Computed values

transition-state theory on ωB97M-V//r2SCAN+rVV10 gives (1-ethyl-1,4-cyclohexadiene)(ethylbenzene)ruthenium adsorbed on amorphous Si₃N₄ with surface densities of 4.3 NH₂ and 4.3 NH per nm² (1.16 nm² surface unit cell) (remark: not checked against measurements; crowded by its periodic images; one patch of a glass that a learned potential made; the slab has a lower form) an Arrhenius activation energy for molecular desorption (250 °C) of 1.02 eV, a base-10 logarithm of the rate constant for desorption of the intact molecule in s⁻¹ at 150 °C of 5.9, a base-10 logarithm of the rate constant for desorption of the intact molecule in s⁻¹ at 250 °C of 8.3, a base-10 logarithm of the rate constant for desorption of the intact molecule in s⁻¹ at 350 °C of 9.9 and a base-10 logarithm of the rate constant for desorption of the intact molecule in s⁻¹ at 450 °C of 11.0.

r²SCAN gives Al₂O₃ [R3̄c] (corundum structure, (0001)[21̄1̄0] shear, all other stress components relaxed) a strain energy at 19.2% shear strain of 121.7 meV/atom and a strain energy at 21% shear strain of 125.1 meV/atom.

harmonic transition-state theory on RPBE//rev-vdW-DF2 predicts that the dissociation step *CH₃C(CH₂)NC(CH₂)N → *CH₃CCH₂ + *CH₂C(N)N on the (111) facet of NiSi terminated by both Ni and Si has a log10 k_fwd (s⁻¹) at 200 °C of 0.6, a log10 k_fwd (s⁻¹) at 300 °C of 2.9, a log10 k_fwd (s⁻¹) at 400 °C of 4.6 and a 300 °C reverse rate constant per site at unit coverages, log10(k/s⁻¹) of -5.4.

PBEsol + Kubo-Greenwood predicts that aluminum atoms randomly occupying rhenium lattice sites in Re₂Al [I4/mmm] (9% of Re sites, equivalent to 6.2 per 100 total lattice sites, no thermal vibrations, isotropic average) (remark: not checked against measurements) has a residual resistivity ρ_0 of 175 uOhm cm and a ρ_res/c (c = defect concentration) of 28 μΩ cm per % of sites.

ωB97M-V//ωB97X-D3(BJ) predicts that the gas-phase dissociative ionization e⁻ + CoCp(CO)(NH3) → CoCp(CO) + NH3⁺ + 2 e⁻ (remark: not checked against measurements; a ground state's spin is unsure) has a 0 K thermochemical threshold energy of 10.65 eV.

BEEF-vdW on rev-vdW-DF2 geometries predicts that an ordered monolayer of the carboxylic acid C11H5F17O2 (R-COOH → RCOO* + H*, R = 1H,1H,2H,2H-perfluorodecyl, H* on a surface anion) on bare (001)-oriented monoclinic WO₃ surface (remark: not checked against measurements; a small difference, which magnifies errors; at one density or more, protons moved, so the layer isn't quite the equation's product) has a ΔE_rxn per additional molecule for a coverage change from 1.84 to 3.69 nm⁻² (exothermic if negative) of -1.9 eV.

HISS + transition-state theory with a kT/h prefactor gives O vacancy in the vicinity of the a-InGaZn₄O₇/a-Al₂O₃ interface (0.2 Å into the amorphous InGaZn4O7 from interface 2, total charge +1, reaction: H in the O vacancy → the vacancy + H on a nearby anion) (remark: one path at one site in one model; may include a change elsewhere in the stack; the end differs between HSE06 and r2SCAN; not checked against measurements) a log10 of the ZPE-corrected reverse rate constant in s⁻¹ at 125 °C of -12.2 and a log10 of the ZPE-corrected reverse rate constant in s⁻¹ at 400 °C of -1.7.

rev-vdW-DF2 on r2SCAN+rVV10 geometries predicts that single chromium atom on free-standing monolayer 1H-MoS₂ with O in place of both S atoms of one column (remark: the same calculation in r2SCAN+rVV10 missed its lab check; the path crosses beside the opening) has an energy at the penetration transition state, referenced to the free atom of 0.49 eV and a transition-state energy for passing through the sheet, relative to an adatom on the pristine sheet of 1.87 eV.

HSE06 on r2SCAN geometries predicts that one Ca atom incorporated in the a-SiC:H network with 42% H (charge state q = +2, electron chemical potential at midgap, average over the cells' most stable sites) (remark: not checked against measurements; the glass is a bond-switching model) has an incorporation energy relative to an isolated Ca atom of -0.75 eV.

LAK with a full core hole on r2SCAN geometries predicts that an O atom (neighbours Ga at 1.85 Å (which has 4 O), In at 2.08 Å (5 O), In at 2.19 Å (4 O); 3.57 Å from the defect) at an O vacancy (charge 0; the missing O was bonded to 1 In, 1 Ga and 2 Zn; nearest metals Zn at 1.6 Å, In at 1.9 Å, Zn at 2.3 Å, Ga at 2.5 Å and Zn at 3.2 Å) in a-InGaZnO (In:Ga:Zn = 1:1:2) (remark: such values missed their lab check; a learned potential made the glass; it may ionize in a larger cell; includes a lasting rearrangement of the glass) has an O K-edge onset energy relative to that of the same atom in the defect-free cell of -0.67 eV and a ΔE_centroid (O K-edge XAS, relative to the same atom without the defect) of 0.02 eV.

r2SCAN on r2SCAN+rVV10 geometries gives an N atom (in a molecule with no bond to the surface; bonded to 2 C and Si; accepting an H bond from O) of intact adsorbed SiMe3(NEt2) on α-cristobalite SiO₂ (101) with silanol number α_OH = 4.9 nm⁻² (single silanols) (surface coverage 0.61 nm⁻²) a Bader charge on N in the ground state of -1.50 e, a net Bader charge of the core-ionized nitrogen atom, core-hole charge included of -1.32 e and an increase in the adsorbate's Bader electron population with the core hole (an overestimate of the charge transfer) of 0.11.

B3LYP-D4/C-PCM predicts that the first intermediate in the aqueous cleavage of the Si-O bond of Si(CH3)(OH)2-OSiH3 (a cluster model of a low-k organosilicate) by HF with H3O⁺ (3 further explicit waters, etchant at 1 mol/L, its parts already together, associative path; at this point: adduct) has a Si-O bond distance (bond to the leaving group) of 1.656 Å, an interatomic distance between Si and F in the new bond of 1.707 Å and a bond angle between the newly attached and departing groups of 94 degrees.